DFT results

We ran MACE-MPA-0 (machine-learned potential) on BiGaO<sub>3</sub> in No. 161 and found that its E<sub>f</sub> is -1.66 eV per atom. When Ag<sub>2</sub>CuIr<sub>9</sub> in No. 6 is calculated with SevenNet-l3i5 (machine-learned potential), the E<sub>f</sub> is 0.10 eV per atom. When a nanosheet of I<sub>2</sub>Pd<sub>5</sub>Sc in No. 139 (1 ML) is calculated with DFT-LDA, the E<sub>f</sub> is -0.64 eV per atom. We ran DFT-LDA on a nanosheet of Se<sub>4</sub>SnZr in No. 10 (1 ML) and found that its E<sub>f</sub> is -0.75 eV per atom.